DFT results

Formula  Case  Method  ΔE_ZPE of the intrinsic activation barrier (adsorbed state → TS) [eV]  ZPE contribution to the saddle-point energy relative to the separated reactants [eV]  Change in the pre-reaction adsorption energy on including ZPE [eV]  ZPE contribution to the overall reaction energy, from the separated reactants to the product [eV]
Si(001)-(2×1) with SB steps having rebonded edges and H passivation away from the reaction site  reaction SiHCl3(g) → SiCl3* + H* (dissociative adsorption) at the two atoms of the upper terrace's last dimer (bare Si and bare Si), 4.73 nm² cell  r²SCAN+rVV10  -0.02  -0.02  0.00  0.01